Formula & Case & Method & Remark & Magnesium 2p3/2 core-electron binding energy shift (ΔCEBE) from the same level in the substrate [eV] & ΔBE_initial(Mg 2p3/2) vs. substrate peak [eV] & Mg 2p3/2 final-state shift vs. the substrate line [eV] \\
\hline
clean MgO(100) surface & surface Mg atom (bonded to 5 O, and to C of the adsorbate; level with the adsorbate-free surface's top heavy atom) beside intact adsorbed AlMe3, adsorbed at a surface density of 0.71 × 10¹⁴ per cm² & r²SCAN ΔSCF on r²SCAN+rVV10 geometries & its lab check passed, but had no case like this & 0.68 & 0.53 & 0.15 \\